DFT results

When BaMg2AgAu (space group I4mm) is calculated with PBEsol, the compression modulus is 46 GPa.
When Ti3Zn2Ge (space group P4/mmm) is calculated with PET-OMat-S (machine-learned potential), the compression modulus is 107 GPa.
When ZnO (space group F-43m) is calculated with AFQMC, the compression modulus is 154 GPa. Experiment gives ZnO (wurtzite, P63mc) a bulk modulus of 142.4 GPa.
When KBa2InBr6 (space group R3) is calculated with MACE-MPA-0 (machine-learned potential), the compression modulus is 16 GPa.